DFT results

Q: What does r2SCAN+rVV10 give for CuS2Cl in P21/c?
A: The number of electrons in occupied 3d states per Cu atom is 9.7, the occupied Cu 3d band center relative to the valence band maximum is -1.73 eV, the number of electrons in occupied 3p states per S atom is 4.1, the number of electrons in occupied 3p states per Cl atom is 5.6 and the occupied Cl 3p band center relative to the valence band maximum is -3.00 eV.

Task: estimate the r2SCAN result for CuCrSnSe4 in Imma.
Answer: elastic tensor component C11 120 GPa, elastic tensor component C12 37.4 GPa, elastic tensor component C13 53.0 GPa, elastic tensor component C22 127 GPa, elastic tensor component C23 56.4 GPa and elastic tensor component C33 108 GPa

Task: estimate the r2SCAN+rVV10 shifted to the HSE06 gap result for the thallium protactinium selenide TlPaSe3 in R-3.
Answer: theoretical blueshift of the absorption onset from the bandgap 0.20 eV, direct absorption onset at α = 10 μm⁻¹ 2.16 eV, α at 589 nm (direct transitions only) 8.5 per μm and theoretical maximum power conversion efficiency of a 0.5 μm thick solar cell from direct absorption 25.9 %

Q: What does r2SCAN+rVV10 shifted to the HSE06 gap give for the francium yttrium selenide FrYSe4 in P4/nbm?
A: The RI at 589 nm (polarization ⊥ c) is 3.03 and the refractive index along the c axis at 589 nm is 2.39.

Q: What does r2SCAN give for intermetallic Ni5Pt4Au in P4/mmm?
A: The L* (CIELAB colour) is 86, the CIELAB a* is 1, the b* (CIELAB color) is 4 and the CIE 1976 a,b chroma is 4.

Task: estimate the r2SCAN + spin-orbit coupling result for the cesium magnesium molybdenum chloride CsMgMoCl6 in P312.
Answer: molybdenum orbital moment m_orb for S ∥ c -0.055 μ_B and m_orb(Mo) for M ∥ [1 −1 0] -0.056 μ_B

Task: estimate the r2SCAN result for Ca2IrPd3Si4 in P-4m2.
Answer: G-modulus 51.3 GPa, Young's modulus E 135 GPa, Poisson's ratio 0.32, mass per unit volume 6.83 g/cm³, incompressibility K 124 GPa and universal anisotropy 0.24

Task: estimate the r2SCAN shifted to the HSE06 gap result for barium tellurite in Pnma.
Answer: direct absorption onset at α = 1 μm⁻¹ 4.98 eV, theoretical blueshift of the absorption onset from the bandgap 0.25 eV, direct absorption onset at α = 10 μm⁻¹ 5.21 eV, α at 589 nm (direct transitions only) 0.00 per μm and theoretical maximum power conversion efficiency of a 0.5 μm thick solar cell from direct absorption 0.0 %

Task: estimate the r2SCAN result for the lithium thorium palladium germanide LiThPdGe2 in I-4m2.
Answer: absorptive part of the interband relative permittivity at 0.5 eV 12, absorptive part of the interband relative permittivity at 0.75 eV 17, absorptive part of the interband relative permittivity at 1 eV 38, absorptive part of the interband relative permittivity at 1.25 eV 25, absorptive part of the interband relative permittivity at 1.5 eV 21 and absorptive part of the interband relative permittivity at 2 eV 18

Task: estimate the r2SCAN result for the scandium titanium arsenide ScTiAs2 in R-3m.
Answer: magnetic ordering temperature in the mean-field approximation 110 K and Weiss temperature 110 K

Task: estimate the r2SCAN result for intermetallic BaIr4In6 in I-42m.
Answer: partial DOS of Ba 5d states at EF per eV and Ba atom 0.38, partial DOS of Ir 5d states at EF per eV and Ir atom 0.70, partial DOS of In 5s states at EF per eV and In atom 0.066 and partial DOS of In 5p states at EF per eV and In atom 0.50

Q: What does r2SCAN give for MnPd4Al in C2/m?
A: The partial DOS of Mn 3d states at EF per eV and Mn atom is 0.19, the partial DOS of Pd 4d states at EF per eV and Pd atom is 0.20 and the partial DOS of Al 3p states at EF per eV and Al atom is 0.33.

Q: What does r2SCAN+rVV10 give for the lithium cerium protactinium telluride Li2CePaTe4 in P2/m?
A: The net spin moment is 0.00 μB per atom.

Q: What does r2SCAN+U give for the lithium manganese chromium oxide Li5Mn3Cr2O10 in P-1?
A: The electric field gradient Vzz at Cr is 1.48 ×10²¹ V/m², the Cr quadrupolar asymmetry parameter ηQ is 0.60, the magnitude of e²qQ/h at the Cr site is 5.38 MHz and the highest-frequency Cr NQR line is 2.85 MHz.

Q: What does r2SCAN give for MnPd7 in Fm-3m?
A: The saturation magnetisation μ_0M_s is 0.63 T and the electron spin polarisation at εF is -56 %.

Q: What does r2SCAN + spin-orbit coupling give for vanadyl arsenate in Pna21?
A: The r2SCAN Eg w/ SOC is 2.13 eV.